Crystal, System, Theory, Remark, Result
AlN (amorphous), "reaction Al-N + CH3OH → Al-OCH3 + H-N of one molecule with one Al-N bond, at one 1.9 Å bond picked for a low transition state, with the attacked Al bonded to 4 N, and the leaving N to 5 Al at angles of 85°, 96°, 104° and 133° to the bond, with the molecule beside it, before it reacts", r2SCAN+rVV10, a learned potential made the glass; other bonds change too, Bader atomic charge Q of the attacked aluminum centre 2.41 e; atoms-in-molecules (AIM) net charge of the leaving nitrogen -2.36 e; Bader charge on the O atom of the molecule -1.33 e; net atomic charge of the transferred H from Bader analysis 0.56 e
LaAlO₃ (amorphous), "reaction Al-O + H2O → Al-OH + H-O of one molecule with one Al-O bond, at one 1.75 Å bond picked as typical, with the attacked Al bonded to 4 O, and the leaving O to 2 Al and 2 La at angles of 85°, 121° and 126° to the bond, at the transition state", r2SCAN+rVV10, a learned potential made the glass; other bonds change too, Bader atomic charge Q of the attacked aluminum centre 2.50 e; atoms-in-molecules (AIM) net charge of the leaving oxygen -1.50 e; Bader charge on the O atom of the molecule -1.43 e; net atomic charge of the transferred H from Bader analysis 0.63 e